Calculated properties

eulytite-type Bi4Ge3O12(110)/cubic In2O3(110) heterojunction | r2SCAN+rVV10 with HSE06 band edges | valence band offset (Bi4Ge3O12 relative to In2O3): 0.668 eV | conduction band offset (Bi4Ge3O12 relative to In2O3): 2.65 eV
tetragonal Fe5Ir3 [P4/mmm, no. 123] | r²SCAN | density: 13.62 g/cm³ | energy relative to competing phases: 38 meV/atom | atomisation energy per atom: 5.73 eV atom⁻¹ | DOS at the Fermi level: 0.44 per eV per atom
P3121 GeO2(10-11) on F-43m BAs(110) | r2SCAN+rVV10 with HSE06 band edges | valence band offset (GeO2 relative to BAs): -3.51 eV | conduction band offset (GeO2 relative to BAs): 0.165 eV
interface between Ni(001) and Sr-terminated SrZrO3(101) | r2SCAN+rVV10 (remark: this method failed a lab check: a work of adhesion's change between two substrates) | separation work: 1.49 J/m2 | adhesion work (no more than twice the surface energy of the metal): 1.49 J/m2 | contact angle (CA): 119 °
Pd2Si/CdS(0001) | r2SCAN with HSE06 band edges (remark: this method failed a lab check: a barrier's change between two contacts on one III–V crystal; this method failed a lab check: a barrier's change between two nitrides or other such compounds on Si or Ge) | electron Schottky barrier: 0.352 eV | hole Schottky barrier: 1.81 eV
trigonal Sb2Te(0001)/tetragonal SmSF(001) junction | r2SCAN+rVV10 (remark: this method failed a lab check: work of separation) | ideal work of separation (W_sep): 0.403 J/m2
orthorhombic Ag3Sn(001)/hexagonal WC(11-20) junction | r2SCAN+rVV10 | ideal work of separation (W_sep): 2.35 J/m2 | shortest distance across the interface: 2.37 angstrom | CPD: -0.323 eV
P63mc Ru7B3(10-10) on P63/mmc AlTi4N3(0001) | r2SCAN+rVV10 | ideal work of separation (W_sep): 5.83 J/m2 | shortest distance across the interface: 2.41 angstrom | CPD: -0.100 eV
tetragonal SrGa4(112)/rhombohedral NaScO2(10-14) junction | r2SCAN+rVV10 | shortest distance across the interface: 2.05 angstrom | interfacial dipole shift: 1.78 eV
rhombohedral PdCoO2(0001)/rhombohedral Ba3Nb2O8(0001) junction | r2SCAN+rVV10 | shortest distance across the interface: 2.14 angstrom | interfacial dipole shift: 3.41 eV
LaAl0.75In0.25O3/NaTa0.75Nb0.25O3 on SrTiO3(001) | a dielectric-dependent hybrid + spin-orbit coupling (remark: this method failed a lab check: barrier for electrons) | conduction band offset (NaTa0.75Nb0.25O3 relative to LaAl0.75In0.25O3): -2.71 eV
AlP0.8125Sb0.1875/AlP on GaP(001) | HSE06 + spin-orbit coupling | conduction band offset (AlP relative to AlP0.8125Sb0.1875): 0.0140 eV | valence band offset (AlP0.8125Sb0.1875 relative to AlP): 0.946 eV | calculated band gap E_g of AlP0.8125Sb0.1875: 1.24 eV | calculated band gap E_g of AlP: 2.20 eV
orthorhombic Gd3NbO7(010)/tetragonal Sr2TiO4(001) heterojunction | r2SCAN+rVV10 with HSE06 band edges (remark: 4f levels left out) | valence band offset (Gd3NbO7 relative to Sr2TiO4): -0.679 eV | conduction band offset (Gd3NbO7 relative to Sr2TiO4): 0.0463 eV
cubic V3Sb(111)/trigonal HfS2(0001) junction | r2SCAN+rVV10 (remark: this method failed a lab check: work of separation) | ideal work of separation (W_sep): 1.77 J/m2
Fm-3m LaSb(100) on Fm-3m LiBr(110) | r2SCAN+rVV10 (remark: this method failed a lab check: work of separation) | ideal work of separation (W_sep): 0.383 J/m2
zinc-blende ZnTe(110)/rhombohedral NaScO2(10-14) junction | r2SCAN+rVV10 | ideal work of separation (W_sep): 0.341 J/m2 | shortest distance across the interface: 1.96 angstrom | interfacial dipole shift: 1.09 eV